Q: What does DD-PBE0 on HSE06 geometries give for the vacancy–H complex (V_Ga–H_i) in cubic gallium monophosphide (charge 0, spin 1, about C3v symmetry, nucleus: P with 4 Ga at 2.36 to 2.38 Å, 3.91 Å from the atom with the most spin, mean of 6 alike) (remark: the isotropic part lacks core polarization)?
A: The isotropic hfcc a(³¹P) is 11.6 MHz and the axial hyperfine parameter b of phosphorus-31 (with A∥ = a + 2b) is 8.84 MHz.